Calculated properties

formula & method & remark & BDE at 0 K [eV] \\
\hline
gas-phase dissociation HfCpH → HfCp + H & B2GP-PLYP-D3(BJ)//ωB97X-D3(BJ) & not checked against measurements; a ground state's spin is unsure; a structure keeps a stray imaginary mode; spin-contaminated & 3.03 \\